DFT results

[r2SCAN+rVV10] β-phase Si3N4 (0001) surface with areal densities of 6.0 NH2/nm² and 6.0 NH/nm², band of the rock of CH3 bonded to N (the 3rd highest in wavenumber of 4 such; one mode per cell) at the reacting site after the step N-H* + SiMe3(NMe2) → N-SiMe2(NMe2)* + CH4, 1.5 nm² supercell (remark: not checked against measurements; the product may have lower forms): infrared intensity (per cell, field normal to the surface) = 0.1 km/mol
[r2SCAN+rVV10] hydroxylated (101) face of α-cristobalite SiO2 with 4.9 OH nm⁻² present as single silanols, band of the antisymmetric N-H stretch of NH2 bonded to Mo (one mode per cell) at the reacting site after the step O-MoCl4* + NH3 → O-MoCl3(NH2)* + HCl (earlier: MoCl5 binds at O-H and loses Cl as HCl), 1.6 nm² supercell (remark: not checked against measurements; the product may have lower forms): infrared intensity (per cell, field normal to the surface) = 0.1 km/mol